DFT results

With r2SCAN meta-GGA, we obtain for an H atom (neighbours Ga at 1.56 Å (which has 3 O), Ga at 1.97 Å (4 O); nearest O at 2.19 and 2.55 Å) at an O vacancy holding two H (charge 0; as two H on metals; the missing O was bonded to 4 Ga; nearest metals Ga at 1.8 Å, Ga at 2.1 Å, Ga at 2.2 Å, Ga at 2.3 Å and Ga at 3.2 Å) in Ga2O3 in the amorphous state (remark: such values missed their lab check, which had only other elements; a learned potential made the glass) a quadrupole coupling C_Q of ²H of 0.082 MHz and a field-gradient asymmetry η of 0.30.

Calculations on an H atom (of a hydroxyl; nearest O at 1.003 and 1.71 Å; its O has Zn at 1.94 Å (which has 4 O), Zn at 2.05 Å (4 O), Zn at 2.07 Å (4 O)) at interstitial H (charge +1; as a hydroxyl; nearest metals Zn at 2.4 Å, Zn at 2.4 Å, Zn at 2.6 Å, Zn at 2.8 Å and Zn at 2.8 Å) in gallium zinc oxide (amorphous, 1 Ga per 5 Zn) with HSE06 on r2SCAN geometries (remark: such values missed their lab check, which had only other elements; a learned potential made the glass; includes a lasting rearrangement of the glass) yield a quadrupole coupling C_Q of ²H of 0.187 MHz and a field-gradient asymmetry η of 0.06.

Calculations on an H atom (neighbours Zn at 1.60 Å (which has 3 O), Zn at 1.76 Å (3 O); nearest O at 2.64 and 2.67 Å) at an O vacancy holding one H (charge -1; as H on metal; the missing O was bonded to 1 In, 1 Ga and 2 Zn; nearest metals Zn at 1.8 Å, In at 2.0 Å, Ga at 2.2 Å, Zn at 2.3 Å and In at 3.4 Å) in InGaZnO4 quenched into the amorphous state at 270 K ps⁻¹ with HSE06 on r2SCAN geometries (remark: such values missed their lab check, which had only other elements; a learned potential made the glass; it may ionize in a larger cell; metals trap two of the electrons, and in HSE06 such forms are almost never as stable as charge +1; includes a lasting rearrangement of the glass) yield a quadrupole coupling C_Q of ²H of 0.049 MHz and a field-gradient asymmetry η of 0.83.

With LAK on r2SCAN geometries, we obtain for an H atom (neighbours In at 1.75 Å (which has 4 O); nearest O at 2.89 and 2.96 Å) at an O vacancy holding one H (charge +1; as H on metal; the missing O was bonded to 2 In and 2 Zn; nearest metals In at 2.1 Å, In at 2.3 Å, Zn at 2.5 Å, Zn at 3.1 Å and In at 3.7 Å) in amorphous In-Ga-Zn oxide (In:Ga:Zn = 2:1:2) (remark: such values missed their lab check, which had only other elements; a learned potential made the glass) a quadrupole coupling C_Q of ²H of 0.059 MHz and a field-gradient asymmetry η of 0.07.

Calculations on an H atom (neighbours Zn at 1.65 Å (which has 3 O), In at 1.82 Å (5 O); nearest O at 2.60 and 2.73 Å) at an O vacancy holding one H (charge -1; as H on metal; the missing O was bonded to 1 In, 1 Ga and 2 Zn; nearest metals In at 1.8 Å, Zn at 2.0 Å, Zn at 2.3 Å, Ga at 2.7 Å and Ga at 3.5 Å) in amorphous In-Ga-Zn-O (In:Ga:Zn = 2:1:1) with LAK on r2SCAN geometries (remark: such values missed their lab check, which had only other elements; a learned potential made the glass; it may ionize in a larger cell; metals trap two of the electrons, and in HSE06 such forms are almost never as stable as charge +1) yield a quadrupole coupling C_Q of ²H of 0.095 MHz and a field-gradient asymmetry η of 0.01.

With HSE06 on r2SCAN geometries, we obtain for an H atom (neighbours Ga at 1.59 Å (which has 3 O); nearest O at 2.54 and 2.71 Å) at interstitial H (charge -1; as H on metal; nearest metals Ga at 1.6 Å, Ga at 2.3 Å, Zn at 2.6 Å, Zn at 3.1 Å and Zn at 3.3 Å) in amorphous In-Ga-Zn-O (In:Ga:Zn = 1:3:6) (remark: such values missed their lab check, which had only other elements; a learned potential made the glass; usually not the lowest form at this charge) a quadrupole coupling C_Q of ²H of 0.076 MHz and a field-gradient asymmetry η of 0.07.

With LAK on r2SCAN geometries, we obtain for an H atom (neighbours Ga at 1.55 Å (which has 3 O), In at 1.92 Å (4 O); nearest O at 2.26 and 2.44 Å) at interstitial H (charge -1; as H on metal; nearest metals Ga at 1.5 Å, In at 1.9 Å, In at 3.1 Å, Ga at 3.2 Å and Ga at 3.2 Å) in amorphous In-Ga oxide (In:Ga = 1:1) (remark: such values missed their lab check, which had only other elements; a learned potential made the glass; usually not the lowest form at this charge) a quadrupole coupling C_Q of ²H of 0.109 MHz and a field-gradient asymmetry η of 0.14.

With LAK on r2SCAN geometries, we obtain for an H atom (of a hydroxyl; nearest O at 0.971 and 2.22 Å; its O has Zn at 2.08 Å (which has 4 O), In at 2.24 Å (6 O), In at 2.24 Å (5 O)) at interstitial H (charge -1; as a hydroxyl; nearest metals Zn at 2.4 Å, Zn at 2.4 Å, In at 2.6 Å, In at 2.7 Å and In at 2.9 Å) in amorphous In-Ga-Zn oxide (In:Ga:Zn = 3:1:2) (remark: such values missed their lab check, which had only other elements; a learned potential made the glass; the structure isn't a minimum in HSE06; it may ionize in a larger cell; metals trap two of the electrons, and in HSE06 such forms are almost never as stable as charge +1; includes a lasting rearrangement of the glass) a quadrupole coupling C_Q of ²H of 0.282 MHz and a field-gradient asymmetry η of 0.04.

With HSE06 on r2SCAN geometries, we obtain for an H atom (neighbours In at 1.85 Å (which has 4 O), In at 2.13 Å (5 O); nearest O at 2.52 and 2.56 Å) at an O vacancy holding two H (charge 0; as two H on metals; the missing O was bonded to 1 In, 1 Ga and 1 Zn; nearest metals Zn at 1.9 Å, Ga at 1.9 Å, In at 2.3 Å, Zn at 3.4 Å and Zn at 3.5 Å) in amorphous In-Ga-Zn-O (In:Ga:Zn = 5:1:6) (remark: such values missed their lab check, which had only other elements; a learned potential made the glass) a quadrupole coupling C_Q of ²H of 0.055 MHz and a field-gradient asymmetry η of 0.16.

Calculations on an H atom (neighbours In at 1.84 Å (which has 5 O), In at 2.20 Å (3 O); nearest O at 2.62 and 2.73 Å) at an O vacancy holding two H (charge 0; as two H on metals; the missing O was bonded to 4 In; nearest metals In at 2.0 Å, In at 2.1 Å, In at 2.9 Å, In at 3.2 Å and In at 3.6 Å) in In2O3 in the amorphous state with LAK on r2SCAN geometries (remark: such values missed their lab check, which had only other elements; a learned potential made the glass; the structure isn't a minimum in HSE06) yield a quadrupole coupling C_Q of ²H of 0.047 MHz and a field-gradient asymmetry η of 0.27.

Calculations on an H atom (of a hydroxyl; nearest O at 0.981 and 1.89 Å; its O has Ga at 1.90 Å (which has 4 O), Zn at 2.04 Å (4 O)) at interstitial H (charge +1; as a hydroxyl; nearest metals Ga at 2.4 Å, Zn at 2.6 Å, In at 2.6 Å, Ga at 3.1 Å and Ga at 3.5 Å) in amorphous In-Ga-Zn oxide (In:Ga:Zn = 1:1:4) with HSE06 on r2SCAN geometries (remark: such values missed their lab check, which had only other elements; a learned potential made the glass) yield a quadrupole coupling C_Q of ²H of 0.248 MHz and a field-gradient asymmetry η of 0.04.

With r2SCAN meta-GGA, we obtain for an H atom (neighbours In at 1.83 Å (which has 4 O), In at 1.98 Å (5 O); nearest O at 2.44 and 2.54 Å) at an O vacancy holding two H (charge 0; as two H on metals; the missing O was bonded to 4 In; nearest metals In at 2.1 Å, In at 2.1 Å, In at 2.3 Å, In at 2.5 Å and In at 3.5 Å) in indium zinc oxide (amorphous, 1 In per 1 Zn) (remark: such values missed their lab check, which had only other elements; a learned potential made the glass; includes a lasting rearrangement of the glass) a quadrupole coupling C_Q of ²H of 0.065 MHz and a field-gradient asymmetry η of 0.13.

With HSE06 on r2SCAN geometries, we obtain for an H atom (of a hydroxyl; nearest O at 0.992 and 1.70 Å; its O has In at 2.11 Å (which has 4 O), In at 2.18 Å (6 O)) at an O vacancy holding two H (charge +2; as one H on metal and a hydroxyl; the missing O was bonded to 2 In and 2 Zn; nearest metals Zn at 1.9 Å, In at 2.0 Å, In at 2.3 Å, Zn at 3.0 Å and Zn at 3.5 Å) in indium zinc oxide (amorphous, 1 In per 2 Zn) (remark: such values missed their lab check, which had only other elements; a learned potential made the glass) a quadrupole coupling C_Q of ²H of 0.212 MHz and a field-gradient asymmetry η of 0.07.

Calculations on an H atom (of a hydroxyl; nearest O at 0.972 and 2.28 Å; its O has Ga at 1.87 Å (which has 4 O), Ga at 2.06 Å (5 O)) at interstitial H (charge +1; as a hydroxyl; nearest metals Ga at 2.4 Å, Ga at 2.4 Å, Ga at 2.9 Å, Ga at 3.1 Å and Ga at 3.7 Å) in gallium zinc oxide (amorphous, 1 Ga per 1 Zn) with HSE06 on r2SCAN geometries (remark: such values missed their lab check, which had only other elements; a learned potential made the glass) yield a quadrupole coupling C_Q of ²H of 0.279 MHz and a field-gradient asymmetry η of 0.10.

With LAK on r2SCAN geometries, we obtain for an H atom (of a hydroxyl; nearest O at 0.983 and 1.86 Å; its O has Ga at 1.88 Å (which has 4 O), Zn at 1.99 Å (3 O)) at an O vacancy holding two H (charge +2; as one H on metal and a hydroxyl; the missing O was bonded to 2 In and 2 Zn; nearest metals Zn at 1.8 Å, In at 2.1 Å, In at 2.4 Å, Zn at 3.0 Å and Ga at 3.4 Å) in amorphous In-Ga-Zn oxide (In:Ga:Zn = 1:1:2) (remark: such values missed their lab check, which had only other elements; a learned potential made the glass) a quadrupole coupling C_Q of ²H of 0.241 MHz and a field-gradient asymmetry η of 0.07.

With HSE06 on r2SCAN geometries, we obtain for an H atom (neighbours Zn at 1.60 Å (which has 3 O), Zn at 1.64 Å (2 O); nearest O at 2.41 and 2.91 Å) at interstitial H (charge -1; as H on metal; nearest metals Zn at 1.6 Å, Zn at 1.6 Å, Zn at 2.6 Å, Zn at 2.8 Å and Zn at 3.5 Å) in gallium zinc oxide (amorphous, 1 Ga per 2 Zn) (remark: such values missed their lab check, which had only other elements; a learned potential made the glass; usually not the lowest form at this charge; includes a lasting rearrangement of the glass) a quadrupole coupling C_Q of ²H of 0.059 MHz and a field-gradient asymmetry η of 0.87.

Calculations on an H atom (neighbours In at 1.83 Å (which has 3 O), In at 2.02 Å (5 O); nearest O at 2.70 and 2.71 Å) at an O vacancy holding one H (charge -1; as H on metal; the missing O was bonded to 2 In and 2 Zn; nearest metals In at 2.1 Å, Zn at 2.2 Å, Zn at 2.3 Å, In at 2.4 Å and In at 2.8 Å) in amorphous In-Ga-Zn-O (In:Ga:Zn = 4:2:3) with LAK on r2SCAN geometries (remark: such values missed their lab check, which had only other elements; a learned potential made the glass; it may ionize in a larger cell; metals trap two of the electrons, and in HSE06 such forms are almost never as stable as charge +1) yield a quadrupole coupling C_Q of ²H of 0.050 MHz and a field-gradient asymmetry η of 0.54.

Calculations on an H atom (of a hydroxyl; nearest O at 1.012 and 1.49 Å; its O has Ga at 1.94 Å (which has 5 O), In at 2.33 Å (6 O), In at 2.62 Å (4 O)) at interstitial H (charge -1; as a hydroxyl; nearest metals Ga at 2.4 Å, In at 2.5 Å, Ga at 2.6 Å, In at 2.6 Å and In at 2.7 Å) in indium gallium oxide (amorphous, 2 In per 1 Ga) with HSE06 on r2SCAN geometries (remark: such values missed their lab check, which had only other elements; a learned potential made the glass; metals trap two of the electrons, and in HSE06 such forms are almost never as stable as charge +1) yield a quadrupole coupling C_Q of ²H of 0.157 MHz and a field-gradient asymmetry η of 0.13.

Calculations on an H atom (of a hydroxyl; nearest O at 0.986 and 1.88 Å; its O has Zn at 2.05 Å (which has 4 O), In at 2.21 Å (5 O), Zn at 2.21 Å (5 O)) at interstitial H (charge -1; as a hydroxyl; nearest metals Zn at 2.5 Å, In at 2.7 Å, In at 2.8 Å, Ga at 2.9 Å and Zn at 2.9 Å) in amorphous In-Ga-Zn-O (In:Ga:Zn = 2:2:1) with LAK on r2SCAN geometries (remark: such values missed their lab check, which had only other elements; a learned potential made the glass; it may ionize in a larger cell; metals trap two of the electrons, and in HSE06 such forms are almost never as stable as charge +1; includes a lasting rearrangement of the glass) yield a quadrupole coupling C_Q of ²H of 0.234 MHz and a field-gradient asymmetry η of 0.05.

Calculations on an H atom (of a hydroxyl; nearest O at 1.026 and 1.51 Å; its O has Zn at 1.98 Å (which has 4 O), Zn at 2.09 Å (4 O), Zn at 2.13 Å (5 O)) at interstitial H (charge +1; as a hydroxyl; nearest metals Zn at 2.3 Å, Zn at 2.3 Å, Zn at 2.5 Å, Zn at 2.5 Å and In at 2.6 Å) in indium zinc oxide (amorphous, 1 In per 3 Zn) with LAK on r2SCAN geometries (remark: such values missed their lab check, which had only other elements; a learned potential made the glass) yield a quadrupole coupling C_Q of ²H of 0.130 MHz and a field-gradient asymmetry η of 0.09.

Calculations on an H atom (of a hydroxyl; nearest O at 0.968 and 2.18 Å; its O has Zn at 1.98 Å (which has 4 O), Zn at 2.15 Å (5 O), In at 2.30 Å (5 O)) at interstitial H (charge -1; as a hydroxyl; nearest metals Zn at 2.3 Å, Zn at 2.5 Å, In at 2.7 Å, In at 2.9 Å and In at 2.9 Å) in amorphous In-Zn oxide (In:Zn = 2:1) with HSE06 on r2SCAN geometries (remark: such values missed their lab check, which had only other elements; a learned potential made the glass; it may ionize in a larger cell; metals trap two of the electrons, and in HSE06 such forms are almost never as stable as charge +1; includes a lasting rearrangement of the glass) yield a quadrupole coupling C_Q of ²H of 0.294 MHz and a field-gradient asymmetry η of 0.01.

With HSE06 on r2SCAN geometries, we obtain for an H atom (of a hydroxyl; nearest O at 0.980 and 2.63 Å; its O has In at 2.18 Å (which has 6 O), In at 2.18 Å (6 O), In at 2.27 Å (6 O)) at interstitial H (charge -1; as a hydroxyl; nearest metals Zn at 2.3 Å, In at 2.5 Å, In at 2.6 Å, In at 2.6 Å and In at 2.8 Å) in amorphous In-Ga-Zn oxide (In:Ga:Zn = 4:1:1) (remark: such values missed their lab check, which had only other elements; a learned potential made the glass; it may ionize in a larger cell; metals trap two of the electrons, and in HSE06 such forms are almost never as stable as charge +1) a quadrupole coupling C_Q of ²H of 0.260 MHz and a field-gradient asymmetry η of 0.06.

With LAK on r2SCAN geometries, we obtain for an H atom (neighbours Ga at 1.52 Å (which has 3 O), Ga at 1.90 Å (3 O); nearest O at 2.17 and 2.59 Å) at an O vacancy holding one H (charge -1; as H on metal; the missing O was bonded to 3 Ga; nearest metals Ga at 1.5 Å, Ga at 1.7 Å, Ga at 2.1 Å, Ga at 3.2 Å and Ga at 3.4 Å) in gallium zinc oxide (amorphous, 5 Ga per 1 Zn) (remark: such values missed their lab check, which had only other elements; a learned potential made the glass; metals trap two of the electrons, and in HSE06 such forms are almost never as stable as charge +1) a quadrupole coupling C_Q of ²H of 0.113 MHz and a field-gradient asymmetry η of 0.05.

Calculations on an H atom (neighbours In at 1.84 Å (which has 5 O), Ga at 2.15 Å (4 O); nearest O at 2.59 and 2.72 Å) at interstitial H (charge -1; as H on metal; nearest metals In at 1.8 Å, Ga at 2.1 Å, Ga at 3.1 Å, Ga at 3.4 Å and Ga at 3.7 Å) in indium gallium oxide (amorphous, 1 In per 2 Ga) with LAK on r2SCAN geometries (remark: such values missed their lab check, which had only other elements; a learned potential made the glass; usually not the lowest form at this charge) yield a quadrupole coupling C_Q of ²H of 0.058 MHz and a field-gradient asymmetry η of 0.08.